| formula | case | theory | remark | result |
|---|---|---|---|---|
| AlN(0001), with NH2 on three in four of the top Al atoms and NH3 on the rest, carrying the product of Mo(PhEt)2 → Mo(PhEt)* + PhEt | reaction Mo(PhEt)* + H2 → MoH(PhEt·H)*, 1.00 nm² cell, gas at 10 Pa | transition-state theory on HSE06-D3(BJ)//r2SCAN+rVV10 | not checked against measurements; a higher saddle may lie on the way; a lower path may exist; its electronic state is in doubt; the adsorbed and transition states count from slightly different forms of the surface; the path runs on past a lower product; the polar slab has an unscreened field; the precursor's own reaction is doubtful; the product can fall back, so it assumes a further step that takes 1 s; the reference surface relaxed to a lower form; with estimated vibrations | log10 of the net rate per site in s⁻¹, ignoring competing reactions (150 °C) -17.4; log10 of the net rate per site in s⁻¹, ignoring competing reactions (250 °C) -16.0; log10 of the net rate per site in s⁻¹, ignoring competing reactions (350 °C) -15.1; log10 of the net rate per site in s⁻¹, ignoring competing reactions (450 °C) -14.4 |
| clean tungsten (110) surface | reaction MoCl5 → MoCl4* + Cl* at a full inhibitor layer of phenylphosphonic acid (bound by PhPO3H2 → PC6H6O3* + ½ H2; 2.0 per nm²), less one molecule per cell,, 1.48 nm² cell, gas at 10 Pa | transition-state theory on optB88-vdW//r2SCAN+rVV10 | not checked against measurements; from a constrained structure, not a true saddle; other bonds change too; the product can fall back, so it assumes a further step that takes 1 s; with estimated vibrations | log10 of the net rate per site in s⁻¹, ignoring competing reactions (250 °C) 3.3; log10 of the net rate per site in s⁻¹, ignoring competing reactions (400 °C) 2.8; log10 of the net rate per site in s⁻¹, ignoring competing reactions (550 °C) 2.5 |
| β-Si3N4(0001) with 6.0 OH and 6.0 NH per nm², carrying the product of O-H* + MoCp2H2 → O-MoH(C5H5)2* + H2 | reaction MoH(C5H5)2* + H2 → MoH2(C5H5)* + CpH, 1.50 nm² cell, gas at 10 Pa | transition-state theory on r2SCAN+rVV10 | not checked against measurements; the slab has a lower form; with estimated vibrations | log10 of the net rate per site in s⁻¹, ignoring competing reactions (150 °C) -22.0; log10 of the net rate per site in s⁻¹, ignoring competing reactions (250 °C) -17.4; log10 of the net rate per site in s⁻¹, ignoring competing reactions (350 °C) -14.2; log10 of the net rate per site in s⁻¹, ignoring competing reactions (450 °C) -11.9 |
| bare Mo(110) | reaction Al(iBu)3 → Al(iBu)2* + iBu* (Al(iBu)3 = triisobutylaluminium) at a full inhibitor layer of butanethiol (bound by BuSH → C4H9S* + ½ H2; 5.9 per nm²), 1.54 nm² cell, gas at 10 Pa | transition-state theory on optB88-vdW//r2SCAN+rVV10 | not checked against measurements; a surface atom is drawn up, over an unknown barrier; from a constrained structure, not a true saddle; its electronic state is in doubt; the final products' energy is unknown; the inhibitors move aside, over an unknown barrier; with estimated vibrations | log10 of the net rate per site in s⁻¹, ignoring competing reactions (150 °C) -92.6; log10 of the net rate per site in s⁻¹, ignoring competing reactions (250 °C) -75.6; log10 of the net rate per site in s⁻¹, ignoring competing reactions (350 °C) -64.0 |
| clean c-TaN(100), distorted | reaction [C2H5O]* + Hf(NMe2)4 → NMe2* + [C2H5O]Hf(NMe2)3 (Hf(NMe2)4 = tetrakis(dimethylamido)hafnium) at a full inhibitor layer of ethanol (bound by EtOH → C2H5O* + ½ H2; 7.8 per nm²), less one molecule per cell,, 1.54 nm² cell, gas at 10 Pa | transition-state theory on rev-vdW-DF2//r2SCAN+rVV10 | not checked against measurements; a structure isn't fully relaxed; from a constrained structure, not a true saddle; its electronic state is in doubt; the final products' energy is unknown; the ideal slab's distortion is peculiar to this cell; with estimated vibrations | log10 of the net rate per site in s⁻¹, ignoring competing reactions (150 °C) -63.4; log10 of the net rate per site in s⁻¹, ignoring competing reactions (250 °C) -52.9; log10 of the net rate per site in s⁻¹, ignoring competing reactions (350 °C) -45.8 |
| methylated amorphous SiO2 (a model of SiOCH), with 2.8 Si-CH3 and 1.4 OH per nm², carrying the product of O-H* + Mo(PhEt)2 → O-Mo(PhEt)(PhEt·H)* | reaction Mo(PhEt)(PhEt·H)* + H2 → MoH(PhEt)* + PhEt·H2, 1.45 nm² cell, gas at 10 Pa | transition-state theory on r2SCAN+rVV10 | not checked against measurements; a lower path may exist; one patch of a glass that a learned potential made; the precursor's own reaction is doubtful; the slab may have a lower form | log10 of the net rate per site in s⁻¹, ignoring competing reactions (150 °C) -7.8; log10 of the net rate per site in s⁻¹, ignoring competing reactions (250 °C) -5.8; log10 of the net rate per site in s⁻¹, ignoring competing reactions (350 °C) -4.5; log10 of the net rate per site in s⁻¹, ignoring competing reactions (450 °C) -3.6 |
| amorphous HfO2 with 6.7 OH per 100 Å² of surface | reaction Hf(NMe2)4 → HfC8H24N4(H)* (in which the surface's O-H bond parts, with what it took from the surface in brackets; Hf(NMe2)4 = tetrakis(dimethylamido)hafnium) at a full inhibitor layer of isopropanol (bound by iPrOH + OH* → C3H7O* + H2O; 5.0 per nm²), 1.19 nm² cell, gas at 10 Pa | transition-state theory on optB88-vdW//r2SCAN+rVV10 | not checked against measurements; a product has no bond to the surface, and might desorb; one patch of a glass that a learned potential made; the product can fall back, so it assumes a further step that takes 1 s; with estimated vibrations | log10 of the net rate per site in s⁻¹, ignoring competing reactions (150 °C) -26.2; log10 of the net rate per site in s⁻¹, ignoring competing reactions (250 °C) -25.2; log10 of the net rate per site in s⁻¹, ignoring competing reactions (350 °C) -24.5 |
| bare Cu(111) | reaction Co(CO)3(NO) → O* + C3CoNO3*, 0.88 nm² cell, gas at 10 Pa | transition-state theory on r2SCAN+rVV10 | this method missed its lab check on sticking probabilities; the product can fall back, so it assumes a further step that takes 1 s | log10 of the net rate per site in s⁻¹, ignoring competing reactions (250 °C) 2.9; log10 of the net rate per site in s⁻¹, ignoring competing reactions (350 °C) 1.9; log10 of the net rate per site in s⁻¹, ignoring competing reactions (450 °C) -0.1 |
| clean ruthenium (0001) surface | reaction CoCp2 → C10H9Co* + H* (by C-H scission; CoCp2 = bis(cyclopentadienyl)cobalt) at a full inhibitor layer of acetylacetone (enol) (bound by Hacac → C5H7O2* + ½ H2; 2.5 per nm²), 1.57 nm² cell, gas at 10 Pa | transition-state theory on optB88-vdW//r2SCAN+rVV10 | not checked against measurements; an unconfirmed saddle; assumes that the H is carried off; the inhibitors move aside, over an unknown barrier; with estimated vibrations | log10 of the net rate per site in s⁻¹, ignoring competing reactions (150 °C) 0.6; log10 of the net rate per site in s⁻¹, ignoring competing reactions (250 °C) 0.5; log10 of the net rate per site in s⁻¹, ignoring competing reactions (350 °C) 0.3 |
| amorphous Si2N2O surface model with NH2, OH and NH groups at respective areal densities of 1.7, 3.4 and 3.4 nm⁻² | reaction N-H* + Hf(NMe2)4 → N-Hf(NMe2)3* + HNMe2 (Hf(NMe2)4 = tetrakis(dimethylamido)hafnium) at a full inhibitor layer of (dimethylamino)trimethylsilane (bound by SiMe3(NMe2) + H* → SiC3H9* + C2H7N; 2.5 per nm²), 1.18 nm² cell, gas at 10 Pa | transition-state theory on optB88-vdW//r2SCAN+rVV10 | not checked against measurements; its edge-sharing tetrahedra may be unusually reactive; one patch of a glass that a learned potential made; the slab has a lower form; with estimated vibrations | log10 of the net rate per site in s⁻¹, ignoring competing reactions (150 °C) -24.8; log10 of the net rate per site in s⁻¹, ignoring competing reactions (250 °C) -21.8; log10 of the net rate per site in s⁻¹, ignoring competing reactions (350 °C) -19.8 |
| disordered RuO2 layer on Ru(0001), with 3.8 OH per nm² (a model of ruthenium's native oxide) | reaction O-H* + Ru(EtCp)2 → O-Ru(EtCp)* + EtCpH (Ru(EtCp)2 = bis(ethylcyclopentadienyl)ruthenium), 1.57 nm² cell, gas at 10 Pa | transition-state theory on rev-vdW-DF2//r2SCAN+rVV10 | this method missed its lab check on sticking probabilities; a by-product's leaving isn't counted; a lower path may exist; an upper limit; its electronic state is in doubt; one patch of a glass that a learned potential made; the product can fall back, so it assumes a further step that takes 1 s; with estimated vibrations | log10 of the net rate per site in s⁻¹, ignoring competing reactions (150 °C) -9.6; log10 of the net rate per site in s⁻¹, ignoring competing reactions (250 °C) -7.6; log10 of the net rate per site in s⁻¹, ignoring competing reactions (350 °C) -6.2; log10 of the net rate per site in s⁻¹, ignoring competing reactions (450 °C) -5.2 |
| wurtzite CoO(0001) with 5.7 bridging OH per nm² (a model of cobalt's native oxide) | reaction Ru(tmm)(CO)3 → Ru(tmm)(CO)2* + CO (Ru(tmm)(CO)3 = tricarbonyl(trimethylenemethane)ruthenium) at a full inhibitor layer of butanethiol (bound by BuSH + OH* → C4H9S* + H2O; 5.7 per nm²), less one molecule per cell,, 1.40 nm² cell, gas at 10 Pa | transition-state theory on HSE06-D3(BJ)//r2SCAN+rVV10 | not checked against measurements; a higher saddle may lie on the way; other bonds change too; with estimated vibrations | log10 of the net rate per site in s⁻¹, ignoring competing reactions (150 °C) -35.9; log10 of the net rate per site in s⁻¹, ignoring competing reactions (250 °C) -29.2; log10 of the net rate per site in s⁻¹, ignoring competing reactions (350 °C) -24.6 |
| bare TiN(100) | reaction Si2Cl6 → SiCl3* + SiCl3* at a full inhibitor layer of aniline (bound by aniline → C6H6N* + ½ H2; 4.5 per nm²), 1.78 nm² cell, gas at 10 Pa | transition-state theory on optB88-vdW//r2SCAN+rVV10 | not checked against measurements; a higher saddle may lie on the way; a product has no bond to the surface, and might desorb; its electronic state is in doubt; other bonds change too; the inhibitors move aside, over an unknown barrier; the product can fall back, so it assumes a further step that takes 1 s; with estimated vibrations | log10 of the net rate per site in s⁻¹, ignoring competing reactions (250 °C) -35.1; log10 of the net rate per site in s⁻¹, ignoring competing reactions (400 °C) -30.4; log10 of the net rate per site in s⁻¹, ignoring competing reactions (550 °C) -27.3 |
| amorphous Al2O3 with 7.2 OH per 100 Å² of surface | reaction O-H* + MoO2Cl2 → O-MoO2Cl* + HCl at a full inhibitor layer of pinacolborane (bound by HBpin + H* → BC6H12O2* + H2; 2.7 per nm²), less one molecule per cell,, 1.11 nm² cell, gas at 10 Pa | transition-state theory on r2SCAN+rVV10 | not checked against measurements; one patch of a glass that a learned potential made; other bonds change too; the slab has a lower form; with estimated vibrations | log10 of the net rate per site in s⁻¹, ignoring competing reactions (250 °C) 3.9; log10 of the net rate per site in s⁻¹, ignoring competing reactions (400 °C) 3.1; log10 of the net rate per site in s⁻¹, ignoring competing reactions (550 °C) 2.4 |
| amorphous Ta2O5 with 4.7 OH per 100 Å² of surface | reaction O-H* + Ru(PhEt)(Et-chd) → O-Ru(Et-chd)(PhEt·H)* (Ru(PhEt)(Et-chd) = (1-ethyl-1,4-cyclohexadiene)(ethylbenzene)ruthenium), 1.27 nm² cell, gas at 10 Pa | transition-state theory on rev-vdW-DF2//r2SCAN+rVV10 | this method missed its lab check on sticking probabilities; a lower path may exist; one patch of a glass that a learned potential made; the path runs on past a lower product; the product can fall back, so it assumes a further step that takes 1 s; the slab has a lower form; with estimated vibrations | log10 of the net rate per site in s⁻¹, ignoring competing reactions (150 °C) -10.6; log10 of the net rate per site in s⁻¹, ignoring competing reactions (250 °C) -11.7; log10 of the net rate per site in s⁻¹, ignoring competing reactions (350 °C) -12.5; log10 of the net rate per site in s⁻¹, ignoring competing reactions (450 °C) -13.0 |
| bare tetragonal W2N(001), of the β-Mo2N type | reaction Ru(tmm)(CO)3 → Ru(tmm)(CO)2* + CO* (Ru(tmm)(CO)3 = tricarbonyl(trimethylenemethane)ruthenium), 1.46 nm² cell, gas at 10 Pa | transition-state theory on rev-vdW-DF2//r2SCAN+rVV10 | this method missed its lab check on sticking probabilities; an unconfirmed saddle; its electronic state is in doubt; the adsorbed molecule has a nearly broken bond; the product can fall back, so it assumes a further step that takes 1 s; the saddle may be that of another motion; the slab has a lower form; with estimated vibrations | log10 of the net rate per site in s⁻¹, ignoring competing reactions (150 °C) 3.6; log10 of the net rate per site in s⁻¹, ignoring competing reactions (250 °C) 3.0; log10 of the net rate per site in s⁻¹, ignoring competing reactions (350 °C) 2.5; log10 of the net rate per site in s⁻¹, ignoring competing reactions (450 °C) 2.1 |
| dimerized Si(100)-(2×1) slab bearing one NH2 per dimer along one side of the row and one H per dimer along the other | reaction [C4H9S]* + MoO2Cl2 → Cl* + [C4H9S]MoO2Cl at a full inhibitor layer of butanethiol (bound by BuSH + NH2* → C4H9S* + NH3; 3.4 per nm²), less one molecule per cell,, 1.18 nm² cell, gas at 10 Pa | transition-state theory on r2SCAN+rVV10 | not checked against measurements; with estimated vibrations | log10 of the net rate per site in s⁻¹, ignoring competing reactions (250 °C) -3.3; log10 of the net rate per site in s⁻¹, ignoring competing reactions (400 °C) -2.9; log10 of the net rate per site in s⁻¹, ignoring competing reactions (550 °C) -2.6 |
| clean platinum (111) surface | reaction [C2H4O]H* + MoO2Cl2 → [C2H4O]MoO2Cl* + HCl at a full inhibitor layer of ethanol (bound by EtOH → C2H5O* + ½ H2; 4.2 per nm²), 1.67 nm² cell, gas at 10 Pa | transition-state theory on optB88-vdW//r2SCAN+rVV10 | not checked against measurements; an unconfirmed saddle; the reference layer relaxed to a lower form; the separated products may be too high; with estimated vibrations | log10 of the net rate per site in s⁻¹, ignoring competing reactions (250 °C) 0.7; log10 of the net rate per site in s⁻¹, ignoring competing reactions (400 °C) 0.4; log10 of the net rate per site in s⁻¹, ignoring competing reactions (550 °C) 0.3 |
| hydroxylated wurtzite ZnO(0001), with 5.6 bridging OH per nm² | reaction HfCl4 → HfCl3* + Cl* at a full inhibitor layer of butanethiol (bound by BuSH + OH* → C4H9S* + H2O; 5.5 per nm²), 1.44 nm² cell, gas at 10 Pa | transition-state theory on optB88-vdW//r2SCAN+rVV10 | not checked against measurements; a higher saddle may lie on the way; an unconfirmed saddle; in the adsorbed product the ligand only bridges to the surface; other bonds change too; the polar slab has an unscreened field; the product can fall back, so it assumes a further step that takes 1 s; with estimated vibrations | log10 of the net rate per site in s⁻¹, ignoring competing reactions (150 °C) -35.7; log10 of the net rate per site in s⁻¹, ignoring competing reactions (250 °C) -31.5; log10 of the net rate per site in s⁻¹, ignoring competing reactions (350 °C) -28.6 |
| amorphous MoO3 slab with a surface OH density of 4.1 per nm², modeling the native oxide on molybdenum | reaction [C4H9S]* + Ru(tmm)(CO)3 → [C4H9S]Ru(tmm)(CO)2* + CO (Ru(tmm)(CO)3 = tricarbonyl(trimethylenemethane)ruthenium) at a full inhibitor layer of butanethiol (bound by BuSH + OH* → C4H9S* + H2O; 4.1 per nm²), less one molecule per cell,, 1.46 nm² cell, gas at 10 Pa | transition-state theory on rev-vdW-DF2//r2SCAN+rVV10 | not checked against measurements; from a constrained structure, not a true saddle; one patch of a glass that a learned potential made; with estimated vibrations | log10 of the net rate per site in s⁻¹, ignoring competing reactions (150 °C) -16.1; log10 of the net rate per site in s⁻¹, ignoring competing reactions (250 °C) -13.1; log10 of the net rate per site in s⁻¹, ignoring competing reactions (350 °C) -11.1 |
| clean TiSi2(001) with the C54 structure | reaction MoO2Cl2 → MoOCl2* + O* at a full inhibitor layer of aniline (bound by aniline → C6H6N* + H*; 4.5 per nm²), 1.57 nm² cell, gas at 10 Pa | transition-state theory on optB88-vdW//r2SCAN+rVV10 | not checked against measurements; from a constrained structure, not a true saddle; the product can fall back, so it assumes a further step that takes 1 s; the slab has a lower form; the top may be a constrained point on the way into the layer; with estimated vibrations | log10 of the net rate per site in s⁻¹, ignoring competing reactions (250 °C) -10.9; log10 of the net rate per site in s⁻¹, ignoring competing reactions (400 °C) -9.0 |
| amorphous WO3 with 4.1 OH/nm² (model of the native oxide on W) | reaction [C4H9O3P]H* + HfCl4 → [C4H9O3P]HfCl3* + HCl at a full inhibitor layer of butylphosphonic acid (bound by BuPO3H2 + OH* → PC4H10O3* + H2O; 1.4 per nm²), less one molecule per cell,, 1.46 nm² cell, gas at 10 Pa | transition-state theory on rev-vdW-DF2//r2SCAN+rVV10 | not checked against measurements; one patch of a glass that a learned potential made; with estimated vibrations | log10 of the net rate per site in s⁻¹, ignoring competing reactions (150 °C) 4.2; log10 of the net rate per site in s⁻¹, ignoring competing reactions (250 °C) 4.1; log10 of the net rate per site in s⁻¹, ignoring competing reactions (350 °C) 4.0 |